Simulation summary

Q: What does r2SCAN give for the V_Ti–S complex in AlTi (P4/mmm) (S next to 4 Ti and 8 Al) (remark: run without spin, though r2SCAN would give the crystal moments)?
A: The lowest of the three local vibrational mode energies of S (host atoms fixed) is 21 meV, the S vibrational energy ħω (middle of three modes, frozen host lattice) is 27 meV and the ħω_max of the three S modes (fixed host) is 27 meV.

Q: What does RPBE give for the hcp Ru(0001) / Mo-terminated A15 Mo3Si(001) junction (listed from the bottom up, matched at 15:4 surface cells, strained by up to 1.1%, each crystal's close-packed rows turned from the last one's by 14°) (remark: the same calculation in r2SCAN missed its lab check; an idealized interface)?
A: The work of adhesion between the lower Ru and the upper Mo3Si is 4.34 J/m^2.

Task: estimate the LDA result for a monolayer of SnSe isostructural with SnS (at +4% strain along the zigzag axis with the other axis held, in a form with no polar shift, on the polar form's lattice) (remark: not checked against measurements; the polar form is unstable).
Answer: energy relative to the polar phase 1.04 meV per 4-atom cell

Q: What does r2SCAN with a full core hole give for an O atom (neighbours Zn at 1.94 Å (which has 5 O), Ga at 1.95 Å (5 O), Ga at 2.02 Å (5 O), Zn at 2.08 Å (5 O)) in InGaZnO4 in the amorphous phase (defect-free, quenched sample 6, 1 eV broadening, energy scale calibrated to ZnO's measured peak) (remark: such values missed their lab check; a learned potential made the glass)?
A: The O K-edge absorption threshold (taken at a cross-section of 0.25 Mb) is 532.67 eV, the intensity-weighted mean energy of the O K-edge absorption (528–548 eV) is 539.11 eV, the O K-edge XAS peak position (1st of 3 peaks) is 534.9 eV, the photon energy of O K-edge absorption peak 2 of 3 is 540.0 eV and the energy of the 3rd of 3 absorption maxima at the oxygen K edge is 541.4 eV.

Task: estimate the PBEsol result for polar orthorhombic (Pca21) ZrO2 with C on 6.25% of the cation sites (stress-free, one quasi-random Zr30C2O64 cell, single domain, axis 1 the long one and 3 along the polarization as counted from fluorite) (remark: not checked against measurements).
Answer: 33 component of the piezoelectric strain tensor d -0.6 pm/V, 31 component of the piezoelectric strain tensor d -2.5 pm/V, 32 component of the piezoelectric strain tensor d -2.5 pm/V, 15 component of the piezoelectric strain tensor d -2.8 pm/V, 24 component of the piezoelectric strain tensor d 8.7 pm/V and clamped-film piezoelectric coefficient d33,f along c -2.28 pm/V

Task: estimate the HSE06-D3(BJ)//r2SCAN+rVV10 result for the reaction Cu(CH3)2* → Cu vacancy + Cu(CH3)2(g) at a top Cu atom (originally bonded to 4 Cl) on CuCl2(001) slab (1.67 nm² cell) (remark: not checked against measurements; a lower magnetic state may exist; a state may be metastable; an electron also moves, which the equation doesn't show; its electronic state is in doubt).
Answer: desorption energy of the volatile etch product 2.93 eV

Task: estimate the r2SCAN+rVV10 result for the ligand transfer F* + AlCl(CH3)2 → CH3* + AlFCl(CH3), which hands CH3 to a top Al atom (originally bonded to 3 O and 3 F) on fluorinated (0001)-oriented alpha-phase Al2O3, fluorine areal density 15.3×10¹⁴ cm⁻² (1.37 nm² cell).
Answer: ZPE correction to Ea (from the adsorbed state) 0.01 eV, zero-point correction to the apparent activation barrier, measured from the separated reactants 0.04 eV and zero-point energy contribution to the adsorption energy prior to reaction 0.03 eV

Q: What does RPBE//rev-vdW-DF2 give for cleavage of chlorine from surface-bound SiBrCl3, with SiBrCl2 and Cl both staying adsorbed, on tetragonal WSi2(112) terminated by silicon (remark: a lower path, on which other bonds change too, may exist)?
A: The ETS relative to the gas-phase reactant is 1.10 eV.

Task: estimate the r2SCAN with HSE06 band edges + a hydrogenic model with r2SCAN's band mass result for interstitial H in Ta3N5 (Cmcm) (remark: a lower state may be missing).
Answer: (+/0) CTL above the VBM 2.27 eV and (+/0) CTL below the CBM 0.00 eV

Task: estimate the optB88-vdW//rev-vdW-DF2 result for atomic Al adsorbed on Al/Ir-terminated IrAl(110) (remark: the same calculation in rev-vdW-DF2 missed its lab check).
Answer: formation energy relative to Al(s) -0.91 eV

Task: estimate the ωB97M-V/C-PCM//B3LYP-D4 result for the aqueous oxidation of the Ge-Ge bond of GeHF2-GeH3 (a cluster model of germanium) by HO2⁻ (3 further explicit waters, etchant at 1 mol/L, multistep oxidation) (remark: this method missed its lab check).
Answer: ΔGRC relative to isolated reactants (T = 25 °C) 31.3 kJ mol⁻¹, Gibbs free energy of the intermediate (adduct) relative to the separated reactants at 25 °C -42.6 kJ mol⁻¹ and free energy of the product complex with respect to the isolated reactants at 25 °C -441.6 kJ mol⁻¹

Q: What does HISS give for interstitial N in monoclinic HfO2 (P21/c) (net spin 1 μB at charge -2 and 0 μB at charge -3) (remark: one charge is never the lowest (negative U); the same atoms are lower as another defect; such values missed their lab check)?
A: The relaxation energy in charge state -2, from the equilibrium geometry of charge state -3 is 1.99 eV, the Huang–Rhys factor S for relaxation in charge state -2 from the geometry of charge state -3 is 86, the effective phonon energy at charge -2, -2/-3 configuration coordinate is 21 meV, the relaxation energy in charge state -3, from the equilibrium geometry of charge state -2 is 1.95 eV, the Huang–Rhys factor S for relaxation in charge state -3 from the geometry of charge state -2 is 79 and the effective phonon energy at charge -3, -2/-3 configuration coordinate is 22 meV.

Task: estimate the PBEsol result for (Be, Si)-codoped w-AlN with Be on 25% and Si on 25% of cation sites (stress-free, one quasi-random Al24Be12Si12N48 cell, single domain) (remark: not checked against measurements).
Answer: elastic tensor component C11 387 GPa, elastic tensor component C12 123 GPa, elastic tensor component C13 102 GPa, elastic tensor component C33 386 GPa and elastic tensor component C44 119 GPa

Task: estimate the r2SCAN+rVV10 result for single Li atom on freestanding GaSe monolayer with one Se vacancy in the top Se layer (where it lands from above, in a periodic sheet of 63 atoms).
Answer: E_HOMO vs. vacuum level on the side with the atom -4.56 eV and LUMO energy relative to the vacuum level on the atom's side -3.99 eV

Task: estimate the r2SCAN result for the V_{Ga}–N_{As} center in zinc-blende AsGa (F-43m) (charge -3, atom: As with 3 Ga at 2.41 to 2.42 Å, 2.2 Å from the defect).
Answer: ground-state q_Bader(As) -0.52 e and Bader charge difference Δq of As (defective minus pristine crystal) 0.15 e

Task: estimate the r2SCAN result for an isolated Na atom dissolved in bond-switching-generated amorphous SiO2 of standard density (Fermi level at mid-gap) (remark: not checked against measurements; the glass is a bond-switching model).
Answer: preferred charge state 1 e

Q: What does DD-r2SCAN give for the point defect C_{i} in β-N4Si3 (net spin 1 μB at charge -1 and 0 μB at charge -2, in a metastable form at charge -1) (remark: from an extrapolated curve; such barriers missed their lab check, and real ones can be far lower)?
A: The classical hole capture barrier at charge -2 from the configuration coordinate diagram is 1.45 eV.

Task: estimate the r2SCAN result for an O atom (bonded to 2 Ga and 1 Zn; 2.87 Å from the defect) at an O vacancy (charge +2; the missing O was bonded to 2 Ga and 1 Zn; nearest metals Zn at 2.1 Å, Ga at 2.3 Å, Ga at 2.8 Å, Zn at 3.1 Å and In at 3.1 Å) in a-In–Ga–Zn–O with cation ratio In:Ga:Zn = 2:1:2 (remark: such values missed their lab check; a learned potential made the glass).
Answer: ¹⁷O quadrupolar coupling constant C_Q 5.66 MHz and electric-field-gradient (EFG) asymmetry η 0.18

Q: What does LAK on r2SCAN geometries give for C2/m β-Ga2O3 with 4.17% Mo-for-Ga substitution (1.6×10²¹ dopants per cm³) (periodic array of neutral dopants, site beside 6 O, at the undoped r2SCAN lattice, no spin-orbit coupling) (remark: not checked against measurements; other states lie between the host-like edges)?
A: The calculated ΔEg on doping (host-like band edges) is 0.164 eV.

Task: estimate the r2SCAN+rVV10 result for the reaction C2H3O2* + H2 → AcOH + H* at a full inhibitor layer of acetic acid (bound by AcOH → C2H3O2* + ½ H2; 7.6 per nm²) on bare (0001) face of ruthenium (1.57 nm² cell) (remark: this method missed its lab check on layers' densities and losses; includes a rearrangement of the surface).
Answer: activation energy from the adsorbed state 1.45 eV

Task: estimate the r2SCAN result for nitrogen substituting for oxygen in amorphous indium gallium oxide with In:Ga = 2:1 (at an O site originally bonded to Ga at 1.81 Å, In at 2.14 Å, In at 2.28 Å) (remark: a learned potential made the glass; not checked against measurements, and a related check on crystals missed; a single hole may be bound too weakly; one site in one model).
Answer: effective electron correlation energy (U) 0.90 eV

Task: estimate the PBE0-D3(BJ)//ωB97X-D3(BJ) result for the splitting of a free GeH3 molecule into neutral GeH2 and H fragments (remark: not checked against measurements).
Answer: 0 K bond dissociation energy 2.45 eV

Task: estimate the r2SCAN+rVV10 result for the reaction aniline → NHPh* + H* (by N-H scission) on hydroxylated hexagonal La2O3(0001), with 10.0 OH per nm² (1.20 nm² cell) (remark: this method missed its lab check on barriers; the slab has a lower form; the surface has many forms, and lower ones may exist).
Answer: saddle-point energy relative to the isolated reactants -0.76 eV

Q: What does HSE06-D3(BJ)//r2SCAN+rVV10 give for an inhibitor layer of pyridine (bound by pyridine + H* → C5H6N*) on amorphous TiO2 with 4.1 OH per nm² (1.46 nm² cell) (remark: r2SCAN+rVV10 missed its lab check on layers' densities and losses; one more molecule would fit; one patch of a glass that a learned potential made)?
A: The ΔE_rxn per added molecule, 0.7 → 1.4 nm⁻² is -1.12 eV and the ΔE_rxn per added molecule, 1.4 → 2 nm⁻² is -0.85 eV.